Computed values

tetragonal ZrPd2Co (space group #123) by MACE-MPA-0 (machine-learned potential) (remark: without LO-TO splitting) → ω_max(Γ) 207 1/cm
Ir2B3 (space group P63/mmc) by PBEsol (remark: without LO-TO splitting) → ω_max(Γ) 671 1/cm
tetragonal MgZn3Se4 (space group #115) by PET-OMat-S (machine-learned potential) (remark: without LO-TO splitting) → ω_max(Γ) 319 1/cm
hexagonal NbMnAs (space group #189) by r2SCAN (remark: not the ground state; doubtful; without LO-TO splitting) → ω_max(Γ) 302 1/cm